Computed values

At the B3LYP level, benitoite (BaTiSi3O9) shows a calculated widest gap near the Fermi level of 5.341 eV and a calculated gap between filled and empty levels of 5.341 eV.
According to r2SCAN, a neutral nitrogen vacancy defect (site 4 of 4) in Ti3Nb2CN4 (#8) (30 atoms per supercell, pure elements as reference) has a formation energy of 2.64 eV.
At the rev-vdW-DF2 level, a substitutional germanium impurity at the arsenic site (site 1 of 2) in BAs (#187) (12.5% Ge doping) shows a lattice constant a of 3.402 Å, a lattice constant c of 7.182 Å, a mean distance from the doped site to its 3 nearest neighbours of 1.970 Å and a change in volume per atom of -1.837 %.
According to PBE+D3(BJ), the (10-10) face of yuanjiangite (AuSn) (slab thickness = 15.0 Å) has a work function of 4.19 eV.
According to PBE, ordered AlP0.5As0.5 (#156) has a volume of 22.2 Å³ per atom.
According to PBEsol, neutral interstitial hydrogen in Tl3ClBr2 (#187) ((0001) biaxial strain ε = -2.4% (indexed on the ordered crystal's axes), 24 atoms per cell, elemental reference states) (remark: doubtful: it includes the strain energy of another functional's geometry) has a formation energy of 1.71 eV.
At the AM05 level, NiPdGe2 (#31) shows a density of states within about 0.2 eV of the Fermi level of 0.282 states/eV per atom.
At the PBEsol level, the TaMoC2(11-20) surface (#187) (slab thickness = 4.4 Å) shows a mean distance to the nearest neighbour of 2.078 Å, a distance between the film's outermost nuclei of 2.785 Å and a shortest distance between two atoms of 2.026 Å.
According to LDA, a sheet of ordered InSe0.5S0.5 (#160) (1 layer thick) (remark: doubtful) has an ionization potential of 6.45 eV.
At the r2SCAN level, the (10-10) surface of ZrV2N3 (P-3m1) (10.5 Å film) shows a calculated band gap of 0.00 eV.
According to PBEsol, the TiVO4(100) surface (#113) (slab thickness = 6.8 Å) has a work function of 5.41 eV.
At the HSE06+D3(BJ) level, the CaMgH4(100) surface (#11) (slab thickness = 11.5 Å) shows an electron affinity of 2.81 eV.